First-principles data

barium lanthanum protactinium oxide Ba2LaPaO6 (No. 225), (1 0 0) slab | r²SCAN (remark: perhaps lowered by a distortion) | specific surface energy 0.76 J m⁻²